Formula  Space group  Method  Compression modulus [GPa]
Ti3MoW2Ge2Si  Amm2  DFT (PBEsol)  196
YZn2Ge  P4/mmm  HSE06 hybrid DFT  72
LaNiRuSn2  I-4m2  HSE12s  106
InGa4PAs4  R3m  GFN1-xTB (tight binding)  61
Zr2GaSb3  P-4m2  SevenNet-0 (machine-learned potential)  92
SrAgO2  P4/mmm  HISS  110
MgCd4ZnS6  P3m1  PET-MAD-S 1.6 (machine-learned potential)  61
Ti6Ga2N  I4/mmm  DFT (PBEsol)  149
BaHfBi2  R-3m  rev-vdW-DF2  45
CuAgZnSiSTe3  P1  PET-MAD-S 1.6 (machine-learned potential)  56
Cd6MgSe3Te4  R3m  DFT (PBEsol)  44
Cs4Cd2SeS3  Cm  MACE-MPA-0 (machine-learned potential)  19
Cd5ZnSeS3Te2  Cm  PET-MAD-S 1.6+D3(BJ) (machine-learned potential)  53
YRhPtPd  Pmmm  HSE06 hybrid DFT  162
MgPt4AgSb  P4/mmm  PET-OMat-S (machine-learned potential)  144
Zn4S2SeTe  I-4  DFT-LDA  73